crystal & space group & method & remark & ΔE$_{f}$ [eV atom⁻¹] \\
\hline
SrLaNaSSe2 & Cmcm & MS0 & doubtful: it includes the strain energy of another functional's geometry & -1.88 \\
zirconium titanium boride ZrTi$_{2}$B$_{2}$ & I4/mmm, tetragonal & DFT-PBEsol & - & -0.54 \\
CrTe2 & Pa-3 & r²SCAN+rVV10 & - & -0.32 \\
BaCa4Mg & P4/mmm & DFT-r2SCAN & - & 0.00 \\
Mg-Zr-Cd compound Mg$_{2}$Zr$_{2}$Cd & I4/mmm, tetragonal & DFT-HSE06 & - & -0.02 \\
Mg-Ta-Rh compound MgTaRh$_{2}$ & P4/mmm, tetragonal & PET-OMat-S (machine-learned potential) & - & -0.58 \\
Rb2ScCl5 & P4/mmm & WC & - & -2.27 \\
Tl$_{2}$SBr$_{2}$Cl$_{4}$ & I4/mmm, tetragonal & optPBE-vdW & - & -0.75 \\
Mo-Ni compound Mo$_{3}$Ni & Cmmm, orthorhombic & r²SCAN+rVV10 & - & 0.07 \\
Sc4Au6CuAg & I4mm & MACE-MPA-0 (machine-learned potential) & - & -0.70 \\
cesium lithium tin chloride CsLiSnCl$_{6}$ & P312, trigonal & PBEsol+D3(BJ) & - & -1.58 \\
GaAl$_{3}$P$_{3}$Sb & P3m1, trigonal & MS2 & doubtful: it includes the strain energy of another functional's geometry & -0.46 \\